Simulation summary

Task: estimate the r²SCAN result for a Zn atom (bonded to 4 O; to 3 O without the defect; 3.43 Å from the defect) at interstitial H (charge +1; as a hydroxyl; nearest metals Ga at 2.3 Å, Zn at 2.5 Å, In at 2.6 Å, Ga at 2.8 Å and Zn at 3.4 Å) in amorphous InGaZnO4 of low density (5.24 g/cm³) (remark: not checked against measurements; a learned potential made the glass; includes a lasting rearrangement of the glass; without the cell's charged background, about 0.2 eV higher per unit of positive charge; with the core hole its sign may differ).
Answer: initial-state Zn 1s core-level binding energy shift relative to the Zn average in the defect-free film 0.18 eV and ΔEB(Zn 1s, initial state) with respect to the same site in the defect-free cell -0.15 eV